Computed values

Compound & Space group & Case & Theory & Result \\
\hline
AgTe2Se & I4/mmm, No. 139 & -3% uniaxial strain parallel to [001] & r2SCAN meta-GGA & computed Eg 0.00 eV \\
Sr2IrVO6 & I4/m & - & PET-OMat-S (machine-learned potential) & wavenumber of the lowest-lying optical phonon at the Brillouin zone centre (negative if imaginary) 34.25 cm-1 \\
In2AlGaO6 & Cm & -4.5% biaxial strain in the (100) plane, other dimensions held & DFT (PBEsol) & computed Eg 2.59 eV \\
ordered Sn0.25Si0.75 & Pmma, No. 51 & +4.5% strain along [010], no Poisson relaxation & GFN1-xTB (tight binding) & strain energy 17.47 meV per atom; stress along the uniaxial loading direction (positive for tension) 4.727 GPa \\